Calculated properties

Within BEEF-vdW, orthorhombic Al8Ag2Ni2W3Ru (space group Fmmm, orthorhombic) (cell parameters taken from RuW3Ni2Cu2Al8) is found to have a density of states within about 0.4 eV of the Fermi level of 0.449 states/eV per atom.
Within PBEsol, orthorhombic Sn2Rh (space group Cmce, orthorhombic) is found to have a density of states within about 0.4 eV of the Fermi level of 0.379 states/eV per atom.
Within SCAN, tetragonal Bi8O8Te3S (space group P4/mmm, tetragonal) (under +4.5% shear between [110] and [001]) is found to have a density of states within about 0.4 eV of the Fermi level of 0.033 states/eV per atom.
tetragonal In3Rh (space group P42/mnm, tetragonal) (under 6 GPa) was studied in TASK, where its density of states within about 0.4 eV of the Fermi level equals 0.231 states/eV per atom.
tetragonal Al9NiRu2Ti4 (space group P4mm, tetragonal) (uniaxial [001] strain of +2%) was studied in PBEsol, where its density of states within about 0.4 eV of the Fermi level equals 0.691 states/eV per atom, its energy relative to the unstrained cell equals 1.768 meV/atom and its uniaxial stress, positive in tension equals 2.229 GPa.
FePd2PtNi4 (space group Pmmm) was studied in r2SCAN, where its density of states within about 0.4 eV of the Fermi level equals 0.911 states/eV per atom, its spin polarisation near the Fermi level equals -64.11 % and its largest spin moment on one atom equals 3.317 μB.
Within LDA, NbRhPtPd (space group P4mm) is found to have a density of states within about 0.4 eV of the Fermi level of 0.927 states/eV per atom.
L10 PdMn was studied in r2SCAN, where its density of states within about 0.4 eV of the Fermi level equals 0.324 states/eV per atom and its largest spin moment on one atom equals 4.137 μB. As measured, PdMn (CuAuI type, P4/mmm) has an ordered moment of 4.4 μB (for Mn, 298 K, neutron diffraction).
Nb2Ni (space group Cmmm) (Amm2 order) was studied in r²SCAN+rVV10, where its density of states within about 0.4 eV of the Fermi level equals 1.035 states/eV per atom and its energy relative to the Fmmm order equals 95.27 meV/atom.
tetragonal GaIn5Se8 (space group I-4, tetragonal) was studied in WC, where its density of states within about 0.4 eV of the Fermi level equals 0.263 states/eV per atom.
C12H16Cl2AuN4O2 (space group P-1) (+0.8% biaxial strain in the (001) plane) was studied in r²SCAN+D3(BJ) (remark: doubtful: the average over energy may be far from the value at the Fermi level itself, and can even change the other way), where its density of states within about 0.4 eV of the Fermi level equals 0.074 states/eV per atom.
Y3Ni4Sn4 (space group Immm) was studied in LDA, where its density of states within about 0.4 eV of the Fermi level equals 0.711 states/eV per atom.